DFT results

At the RPBE ΔSCF on r2SCAN+rVV10 geometries level, a Cl atom (in ClMoO2; bonded to Mo) of the adsorbed product of the step O-H* + MoO2Cl2 → O-MoO2Cl* + HCl on fully oxygen-covered TiN(111), with the O adatoms extending the N sublattice and a third of them carrying H (1.08 nm⁻² coverage) (remark: not checked against measurements; an idealized termination; the product may have lower forms) shows a core-level Cl 2p3/2 binding-energy shift (relative to Cl bonded to Mo in gaseous MoO2Cl2, after adding the adsorbate-free surface's work function) of -4.01 eV.
At the PBEsol ΔSCF on r2SCAN+rVV10 geometries level, a Cl atom (bonded to Ta, and to Ru of the surface; one of 2 alike) of intact adsorbed TaCl5 on O-precovered Ru(0001) (0.25 ML, hcp sites, 2×2) (0.99 nm⁻² coverage) (remark: not checked against measurements) shows a core-level Cl 2p3/2 binding-energy shift (relative to Cl bonded to Ta in gaseous TaCl5, 2.32 Å from its heavy neighbour, after adding the adsorbate-free surface's work function) of -1.43 eV.
At the r2SCAN ΔSCF on r2SCAN+rVV10 geometries level, a Cl atom (in Cl3Hf; bonded to Hf) of reacted HfCl4 (split into Cl3Hf (on Mo and O) and Cl (on Mo)) on half-monolayer (2×1) phase of O in triply coordinated sites on Mo(110) (0.89 nm⁻² coverage) (remark: not checked against measurements; other products may be lower) shows a core-level Cl 2p3/2 binding-energy shift (relative to Cl bonded to Hf in gaseous HfCl4, after adding the adsorbate-free surface's work function) of -1.89 eV, an initial-state part of the Cl 2p3/2 shift (relative to Cl bonded to Hf in gaseous HfCl4, after adding the adsorbate-free surface's work function) of -0.13 eV and a final-state (screening) part of the Cl 2p3/2 shift (relative to Cl bonded to Hf in gaseous HfCl4, after adding the adsorbate-free surface's work function) of -1.76 eV.
According to PBEsol ΔSCF on r2SCAN+rVV10 geometries, a Cl atom (in Cl3HfOZn; bonded to Hf; one of 3 alike) of the adsorbed product of the step Zn-O-H* + HfCl4 → Zn-O-HfCl3* + HCl (earlier: ZnMe2 binds at O-H and loses Me as CH4, then H2O replaces the grafted group's Me with OH, releasing CH4) on SiO2(101) (α-cristobalite, single SiOH: 4.9 nm⁻²) (0.61 nm⁻² coverage) (remark: not checked against measurements; the product may have lower forms) has a core-level Cl 2p3/2 binding-energy shift (relative to Cl bonded to Hf in gaseous HfCl4) of -1.09 eV.
According to PBEsol ΔSCF on r2SCAN+rVV10 geometries, a Cl atom (no bond to the surface; accepting 5 H bonds from N) of reacted HCl (split into Cl (with no bond to the surface) and H (on N)) on AlN(10-10), with one NH2 on each top Al and one H on each top N (coverage 1.08 per nm²) (remark: not checked against measurements; other products may be lower) has a core-level Cl 2p3/2 binding-energy shift (relative to Cl bonded to H in gaseous HCl) of -5.99 eV.
According to RPBE ΔSCF on r2SCAN+rVV10 geometries, a Cl atom (bonded to 3 Ir of the surface; one of 2 alike) of the adsorbed product of the step MoO2Cl* → MoO2* + Cl* (earlier: MoO2Cl2 dissociates at its bond to Cl) on pristine iridium (111) substrate (0.98 nm⁻² coverage) (remark: not checked against measurements; the product may have lower forms) has a core-level Cl 2p3/2 binding-energy shift (relative to Cl bonded to Mo in gaseous MoO2Cl2, after adding the adsorbate-free surface's work function) of -2.28 eV.
According to HSE06 ΔSCF on r2SCAN+rVV10 geometries, a Cl atom (in ClOS; bonded to S) of reacted SOCl2 (split into ClOS (on Si) and Cl (on Si)) on H-terminated Si(100)-(2×1) (one H per dimer atom) (0.85 nm⁻² coverage) (remark: not checked against measurements; other products may be lower; less sure, as electrons probably drifted into a level that the hole pulls down) has a core-level Cl 2p3/2 binding-energy shift (relative to Cl bonded to S in gaseous SOCl2) of -1.99 eV.
According to PBEsol ΔSCF on r2SCAN+rVV10 geometries, a Cl atom (bonded to Ti; one of 2 alike) of intact adsorbed TiCl4 on bare Al(111) (coverage 0.91 per nm²) (remark: not checked against measurements) has a core-level Cl 2p3/2 binding-energy shift (relative to Cl bonded to Ti in gaseous TiCl4, after adding the adsorbate-free surface's work function) of -3.83 eV.
At the r2SCAN ΔSCF on r2SCAN+rVV10 geometries level, a Cl atom (in Cl2H2NZr; bonded to Zr; accepting an H bond from N; Cl-Zr 2.56 Å) of the adsorbed product of the step N-ZrCl3* + NH3 → N-ZrCl2(NH2)* + HCl (earlier: ZrCl4 binds at N-H and loses Cl as HCl) on β-Si3N4(0001) with 6.0 NH2 and 6.0 NH per nm² (coverage 0.67 per nm²) (remark: not checked against measurements; the product may have lower forms) shows a core-level Cl 2p3/2 binding-energy shift (relative to Cl bonded to Zr in gaseous ZrCl4) of -4.39 eV, an initial-state part of the Cl 2p3/2 shift (relative to Cl bonded to Zr in gaseous ZrCl4) of -3.46 eV and a final-state (screening) part of the Cl 2p3/2 shift (relative to Cl bonded to Zr in gaseous ZrCl4) of -0.93 eV.
According to PBEsol ΔSCF on r2SCAN+rVV10 geometries, a Cl atom (bonded to Si; Cl-Si 2.09 Å; one of 2 alike) of intact adsorbed SiCl4 on pristine surface of amorphous InGaZnO4 (0.86 nm⁻² coverage) (remark: not checked against measurements; one small patch, and a learned potential made the glass; at best metastable, as a reacted form is lower) has a core-level Cl 2p3/2 binding-energy shift (relative to Cl bonded to Si in gaseous SiCl4) of -1.65 eV.
At the r2SCAN ΔSCF on r2SCAN+rVV10 geometries level, a Cl atom (bonded to 3 Co of the surface; one of 3 alike) of reacted Si2Cl6 (split into Cl3Si2 (on Co) and 3 × Cl (on Co)) on pristine cobalt (0001) substrate (1.19 nm⁻² coverage) (remark: not checked against measurements; other products may be lower) shows a core-level Cl 2p3/2 binding-energy shift (relative to Cl bonded to Si in gaseous Si2Cl6, after adding the adsorbate-free surface's work function) of -2.97 eV, an initial-state part of the Cl 2p3/2 shift (relative to Cl bonded to Si in gaseous Si2Cl6, after adding the adsorbate-free surface's work function) of 0.13 eV and a final-state (screening) part of the Cl 2p3/2 shift (relative to Cl bonded to Si in gaseous Si2Cl6, after adding the adsorbate-free surface's work function) of -3.10 eV.
According to r2SCAN ΔSCF on r2SCAN+rVV10 geometries, a Cl atom (bonded to As; one of 2 alike) of intact adsorbed AsCl3 on pristine copper (111) substrate (1.14 nm⁻² coverage) (remark: not checked against measurements; at best metastable, as a reacted form is lower) has a core-level Cl 2p3/2 binding-energy shift (relative to Cl bonded to As in gaseous AsCl3, after adding the adsorbate-free surface's work function) of -2.88 eV, an initial-state part of the Cl 2p3/2 shift (relative to Cl bonded to As in gaseous AsCl3, after adding the adsorbate-free surface's work function) of -0.04 eV and a final-state (screening) part of the Cl 2p3/2 shift (relative to Cl bonded to As in gaseous AsCl3, after adding the adsorbate-free surface's work function) of -2.84 eV.
At the HSE06 ΔSCF on r2SCAN+rVV10 geometries level, a Cl atom (bonded to Mo; one of 2 alike) of intact adsorbed MoO2Cl2 on Si0.5Ge0.5(100) passivated with OH on the Si end and H on the Ge end of every dimer, switching sides from one dimer to the next in the row (0.82 nm⁻² coverage) (remark: not checked against measurements; one random arrangement of the alloy; at best metastable, as a reacted form is lower; less sure, as electrons probably drifted into a level that the hole pulls down) shows a core-level Cl 2p3/2 binding-energy shift (relative to Cl bonded to Mo in gaseous MoO2Cl2) of -2.49 eV.
At the PBEsol ΔSCF on r2SCAN+rVV10 geometries level, a Cl atom (bonded to In) of intact adsorbed InCl3 on clean (110) surface of NiAl (1.08 nm⁻² coverage) (remark: not checked against measurements; a charge-transfer final state, so the main line may lie higher) shows a core-level Cl 2p3/2 binding-energy shift (relative to Cl bonded to In in gaseous InCl3, after adding the adsorbate-free surface's work function) of -3.06 eV.
At the r2SCAN ΔSCF on r2SCAN+rVV10 geometries level, a Cl atom (bonded to Si; accepting 2 H bonds from O; one of 2 alike) of intact adsorbed Si2Cl6 on hydroxylated (0001) surface of α-Al2O3 with a bridging OH density of 15.3 nm⁻² (0.73 nm⁻² coverage) (remark: not checked against measurements; partly dissociated, with a bond stretched by over 18%; a bond of the surface opens) shows a core-level Cl 2p3/2 binding-energy shift (relative to Cl bonded to Si in gaseous Si2Cl6) of -4.27 eV, an initial-state part of the Cl 2p3/2 shift (relative to Cl bonded to Si in gaseous Si2Cl6) of -3.01 eV and a final-state (screening) part of the Cl 2p3/2 shift (relative to Cl bonded to Si in gaseous Si2Cl6) of -1.26 eV.
At the HSE06 ΔSCF on r2SCAN+rVV10 geometries level, a Cl atom (in Cl3Hf; bonded to Hf) of the adsorbed product of the step HfCl4 → HfCl3* + Cl* on pristine (-111) facet of m-ZrO2 (0.75 nm⁻² coverage) (remark: not checked against measurements; the product may have lower forms) shows a core-level Cl 2p3/2 binding-energy shift (relative to Cl bonded to Hf in gaseous HfCl4) of -1.68 eV.
At the r2SCAN ΔSCF on r2SCAN+rVV10 geometries level, a Cl atom (bonded to Si) of intact adsorbed SiCl4 on hydroxylated monoclinic HfO2(-111), with 2.3 terminal OH and 2.3 bridging OH per nm² (coverage 0.76 per nm²) (remark: not checked against measurements; at best metastable, as a reacted form is lower) shows a core-level Cl 2p3/2 binding-energy shift (relative to Cl bonded to Si in gaseous SiCl4) of -1.83 eV, an initial-state part of the Cl 2p3/2 shift (relative to Cl bonded to Si in gaseous SiCl4) of -0.79 eV and a final-state (screening) part of the Cl 2p3/2 shift (relative to Cl bonded to Si in gaseous SiCl4) of -1.04 eV.
According to RPBE ΔSCF on r2SCAN+rVV10 geometries, a Cl atom (in Cl3Hf; bonded to Hf; one of 2 alike) of the adsorbed product of the step HfCl4 → HfCl3* + Cl* on pristine platinum (111) substrate (0.94 nm⁻² coverage) (remark: not checked against measurements; the program warned about the relaxation's electronic state; the product may have lower forms) has a core-level Cl 2p3/2 binding-energy shift (relative to Cl bonded to Hf in gaseous HfCl4, after adding the adsorbate-free surface's work function) of -2.48 eV.
At the RPBE ΔSCF on r2SCAN+rVV10 geometries level, a Cl atom (bonded to Si of the surface) of reacted MoCl5 (split into Cl4Mo (on Ni and Si) and Cl (on Si)) on bare (010) surface of NiSi (space group Pnma, b < a and b < c) (0.89 nm⁻² coverage) (remark: not checked against measurements; the thin slab distorts; the surface is metastable, as it has a lower form; other products may be lower) shows a core-level Cl 2p3/2 binding-energy shift (relative to Cl bonded to H in gaseous HCl, after adding the adsorbate-free surface's work function) of -4.39 eV.
According to PBEsol ΔSCF on r2SCAN+rVV10 geometries, a Cl atom (bonded to Al, and to Mg of the surface) of intact adsorbed AlMe2Cl on clean (100) surface of MgO (0.71 nm⁻² coverage) (remark: not checked against measurements) has a core-level Cl 2p3/2 binding-energy shift (relative to Cl bonded to Al in gaseous AlMe2Cl) of -2.00 eV.
According to RPBE ΔSCF on r2SCAN+rVV10 geometries, a Cl atom (in Cl4Mo; bonded to Mo, and to Al of the surface) of reacted MoCl5 (split into Cl4Mo (on Al and Ru) and Cl (on Al and Ru)) on clean (110) surface of RuAl (1.00 nm⁻² coverage) (remark: not checked against measurements; other products may be lower) has a core-level Cl 2p3/2 binding-energy shift (relative to Cl bonded to H in gaseous HCl, after adding the adsorbate-free surface's work function) of -4.16 eV.
According to PBEsol ΔSCF on r2SCAN+rVV10 geometries, a Cl atom (bonded to Mo) of intact adsorbed MoO2Cl2 on bare Rh(111) (coverage 1.01 per nm²) (remark: not checked against measurements; at best metastable, as a reacted form is lower; a charge-transfer final state, so the main line may lie higher) has a core-level Cl 2p3/2 binding-energy shift (relative to Cl bonded to Mo in gaseous MoO2Cl2, after adding the adsorbate-free surface's work function) of -3.58 eV.